Computed values

We ran DFT (r2SCAN) on N on O's site in a stack of amorphous HfO2 between Ti3AlC(001) electrodes (1.6 Å from the electrode's outer plane at interface 1, at a site bonded to 1 Al + 2 Hf, 7.2×10¹³ per cm²) (remark: one site in one model; the oxide holds a little charge at the Fermi level; only its sign was checked against measurements) and found that its ΔΦ_e, positive for increasing effective work function is 0.09 eV. We ran LAK on oxygen vacancy in TiN(001)/m-HfO2(010)/TiN(001) stack with oxygen content raised by 7.5 atoms per nm² (2.1 Å from the electrode's outer plane at interface 2, at a site bonded to 2 Hf + 1 Ti, 9.4×10¹³ per cm²) (remark: one site in one model; includes a wider rearrangement of the stack; only its sign was checked against measurements) and found that its ΔΦ_e, positive for increasing effective work function is -0.11 eV. When interstitial F in a stack of monoclinic ZrO2(010) between TiN(001) electrodes with 5.5 extra O per nm² (2.1 Å from the electrode's outer plane at interface 1, 9.2×10¹³ per cm²) is calculated with hybrid DFT (HSE06) (remark: one site in one model; includes a wider rearrangement of the stack; only its sign was checked against measurements), the ΔΦ_e, positive for increasing effective work function is 0.02 eV. We ran hybrid DFT (HSE06) on La on Hf's site in a stack of orthorhombic Hf0.5Zr0.5O2 between W(001) electrodes (2.4 Å from the electrode's outer plane at interface 1, at a site bonded to 6 O, 7.5×10¹³ per cm²) (remark: one site in one model; includes another atom's leaving its site; only its sign was checked against measurements) and found that its ΔΦ_e, positive for increasing effective work function is 0.06 eV.